Computed values

| compound | symmetry | method | remark | NaVO3–LiVO3 mixing energy (C2/c endmembers as reference) [meV/atom] |
|---|---|---|---|---|
| ordered Na0.5Li0.5VO3 | C2/c, no. 15 | DFT-PBE | doubtful: the cell and its end members may not have kept one structure | -5.988 |